Computed values

Crystal & System & Functional & Remark & 0 K thermochemical threshold energy [eV] \\
\hline
dissociative electron capture by gaseous SiH₃SiH to form the SiH⁻ anion and neutral SiH₃ & - & B2GP-PLYP-D3(BJ)//ωB97X-D3(BJ) & not checked against measurements & 1.42 \\
gas-phase electron-impact dissociative ionization SrI + e⁻ → I⁺ + Sr + 2e⁻ & - & ωB97M-V//ωB97X-D3(BJ) & not checked against measurements; the neutral has a lower form & 13.02 \\
the gas-phase dissociative ionization e⁻ + W(CO)5(NCMe) → W(CO)5⁺ + MeCN + 2 e⁻ & NCMe: acetonitrile & r²SCAN-D4//ωB97X-D3(BJ) & not checked against measurements & 10.11 \\
the gas-phase dissociative electron attachment e⁻ + CFClI2 → CClI2 + F⁻ & - & ωB97M-V//ωB97X-D3(BJ) & not checked against measurements & 1.03 \\
gas-phase dissociative ionization e⁻ + SiMe(OEt) → Si(OEt)⁺ + CH3 + 2 e⁻ & - & PBE0-D3(BJ)//ωB97X-D3(BJ) & not checked against measurements & 9.28 \\
gas-phase DEA reaction SiOClBr + e⁻ → SiClBr + O⁻ & - & PBE0-D3(BJ)//ωB97X-D3(BJ) & not checked against measurements & 3.96 \\
gas-phase DEA reaction CoCl₂(AsH₃) + e⁻ → CoCl(AsH₃) + Cl⁻ & - & ωB97M-V//ωB97X-D3(BJ) & not checked against measurements & -0.06 \\
dissociative electron ionisation of an isolated AlCl₃(OH₂) molecule into AlCl₃⁺, neutral H₂O and 2 outgoing electrons & - & ωB97M-V//ωB97X-D3(BJ) & not checked against measurements & 12.51 \\
gas-phase ion-pair formation e⁻ + ZrF(NMe2) → Zr(NMe2)⁺ (rearranged) + F⁻ + e⁻ & - & B2GP-PLYP-D3(BJ)//ωB97X-D3(BJ) & not checked against measurements; a ground state's spin is unsure & 8.97 \\
gas-phase DEA reaction ReOF₂ + e⁻ → ReOF + F⁻ & - & CCSD(T)//ωB97X-D3(BJ) & not checked against measurements; some of this molecule's thresholds have a large triples correction & 2.06 \\
gas-phase dissociative ionization e⁻ + GaMe2(dmae) → GaMe2⁺ + dmae + 2 e⁻ & dmae: 2-dimethylaminoethoxo & ωB97M-V//ωB97X-D3(BJ) & not checked against measurements & 10.60 \\
reaction ZrClBr₂(g) + e⁻ → ZrClBr⁻(g) + Br(g) & - & ωB97M-V//ωB97X-D3(BJ) & not checked against measurements; a ground state's spin is unsure & 2.90 \\
the gas-phase ion-pair formation e⁻ + WCpH2 → WCpH⁺ + H⁻ + e⁻ & - & ωB97M-V//ωB97X-D3(BJ) & not checked against measurements; a ground state's spin is unsure & 8.66 \\
reaction SiBrI₂(g) + e⁻ → SiI₂⁻(g) + Br(g) & - & CCSD(T)//ωB97X-D3(BJ) & not checked against measurements & 0.41 \\
gas-phase dissociative electron attachment e⁻ + tBuCHO → (CH3)3CCO⁻ + H & parent molecule: 2,2-dimethylpropanal & ωB97M-V//ωB97X-D3(BJ) & not checked against measurements & 3.26 \\
gas-phase dissociative ionization e⁻ + TiH(NHMe)3 → TiH(NHMe)2 + NHMe⁺ (rearranged) + 2 e⁻ & - & r²SCAN-D4//ωB97X-D3(BJ) & not checked against measurements & 9.81 \\